Calculated properties

Within r2SCAN+rVV10, orthorhombic silicon monotelluride (space group #36) is found to have an energy of exfoliation of 19.3 meV Å⁻², an E$_{exfoliation}$ of 75 meV per atom, a monolayer IP of 4.64 eV and a monolayer electron affinity of 3.90 eV.

trigonal In$_{2}$Mg$_{2}$S$_{5}$ (space group #164) was studied in r2SCAN+rVV10, where its energy of exfoliation equals 16.2 meV Å⁻², its E$_{exfoliation}$ equals 23 meV per atom, its monolayer IP equals 5.98 eV, its monolayer electron affinity equals 4.08 eV and its monolayer thickness between outermost atomic centers equals 12.61 Å.

Within r2SCAN+rVV10, orthorhombic lead(II) oxide (space group #57) is found to have an energy of exfoliation of 22.4 meV Å⁻², an E$_{exfoliation}$ of 73 meV per atom and a monolayer IP of 5.07 eV.

monoclinic silicon ditelluride (space group #14) was studied in r2SCAN+rVV10, where its energy of exfoliation equals 15.1 meV Å⁻², its E$_{exfoliation}$ equals 77 meV per atom and its monolayer IP equals 5.32 eV.

monoclinic NpYBr$_{6}$ (space group #5) was studied in r2SCAN+rVV10, where its energy of exfoliation equals 9.8 meV Å⁻², its E$_{exfoliation}$ equals 56 meV per atom and its monolayer IP equals 5.79 eV.

triclinic InRbGe$_{2}$Br$_{8}$ (space group #2) was studied in r2SCAN+rVV10, where its energy of exfoliation equals 13.2 meV Å⁻², its E$_{exfoliation}$ equals 66 meV per atom, its monolayer IP equals 6.39 eV and its monolayer electron affinity equals 3.52 eV.

Within r2SCAN+rVV10, triclinic TaCuPS$_{5}$ (space group #2) is found to have an energy of exfoliation of 15.6 meV Å⁻², an E$_{exfoliation}$ of 50 meV per atom, a monolayer IP of 5.36 eV and a monolayer electron affinity of 4.59 eV.

Within r2SCAN+U+rVV10, orthorhombic WCoTeO$_{6}$ (space group #18) is found to have an energy of exfoliation of 37.3 meV Å⁻², an E$_{exfoliation}$ of 55 meV per atom and a monolayer IP of 7.86 eV.